{"compound": "Na2Li2TeSe(11-20) surface", "space_group": "R3m", "system": "7.1 Å film", "method": "PBE", "calculated electronic band gap [eV]": 2.3}
{"compound": "RbMnSb", "space_group": "P4/nmm", "system": "point defect Mg_{Mn}, under -1.5% of biaxial strain in the (001) plane (on the ordered crystal's own axes), 1 in 8", "method": "SCAN", "net spin magnetization integrated over the cell [Bohr magnetons]": 5, "max. atomic spin moment ms [Bohr magnetons]": 4.147}
{"compound": "CoPtNi(010) surface", "space_group": "Imm2", "system": "7.3 Å film", "method": "vdW-DF-cx", "remark": "doubtful: it includes the strain energy of another functional's geometry", "surface formation energy [J/m^2]": 2.9}
{"compound": "HgZn3Se4", "space_group": "Cm", "method": "PET-MAD-S 1.6 (machine-learned potential)", "volume per atom [Å³/atom]": 24}
{"compound": "Ge3Si7", "space_group": "Cm", "system": "neutral Cu interstitial, 30-atom cell, Si-rich", "method": "SevenNet-l3i5 (machine-learned potential)", "formation energy [eV]": 1.1}
{"compound": "BiSbTe3", "space_group": "P21/m", "system": "two-dimensional structure, 2 layers", "method": "PBE+D3(BJ)", "mean nearest-neighbour distance [Å]": 3.024, "vertical height h between the lowest and highest atoms [Å]": 17.57, "mean spacing of neighbouring layers [Å]": 10.11}
{"compound": "CaF2", "space_group": "Fm-3m", "method": "PW91", "calculated maximum gap around the Fermi energy [eV]": 7.477, "calculated occupied-unoccupied gap [eV]": 7.477, "experimental value": "band gap 12.6 eV"}
{"compound": "hexagonal Pd2Si(10-10) surface", "system": "11.1 Å film", "method": "r2SCAN", "E_vac − EF [eV]": 4.8, "experimental value": "Pd2Si (P-62m): work function 5.1 eV"}
{"compound": "Fe", "space_group": "Fm-3m", "system": "point defect Cu_{Fe}, 1 in 27", "method": "MACE-MPA-0 (machine-learned potential)", "substitution energy [eV]": 0.4}
{"compound": "tetragonal WO3(100) surface", "space_group": "P4/ncc", "system": "13.2 Å film", "method": "r2SCAN", "calculated direct band gap [eV]": 1.375, "experimental value": "bulk WO3 (P21/c): smallest direct gap 3.5 eV (direct optical gap, photoelectrochemical)"}
{"compound": "Ga2Al2GeO8", "space_group": "C2/m", "method": "HSE06@PBE", "calculated direct band gap [eV]": 5.004}
{"compound": "LaBC(100) surface", "space_group": "I4mm", "system": "8.0 Å film", "method": "PBEsol", "E_vac − E_CBM [eV]": 1.6}
{"compound": "InAlO3", "space_group": "R32", "system": "point defect Pb_{In}, 1 in 8", "method": "RPBE", "net spin magnetization integrated over the cell [Bohr magnetons]": 0.926, "max. atomic spin moment ms [Bohr magnetons]": 0.195}
{"compound": "BSbO4", "space_group": "I41/amd", "system": "point defect Mo_{Sb}, 12.5% Mo", "method": "B3LYP", "calculated occupied-unoccupied gap [eV]": 2.153, "net spin magnetization integrated over the cell [Bohr magnetons]": 0.998, "max. atomic spin moment ms [Bohr magnetons]": 0.841}
{"compound": "Nb(311) surface", "system": "4.5 Å film", "method": "PBEsol", "surface formation energy [J/m^2]": 2.7, "experimental value": "Nb (Im-3m): mean surface energy 2.21 J/m² (at melting point, in vacuum, zero creep)"}
{"compound": "As4S3Se3", "space_group": "Cm", "system": "two-dimensional structure, 1 layer", "method": "PBE0@PBE", "remark": "doubtful", "E_vac − E_CBM [eV]": 3.6}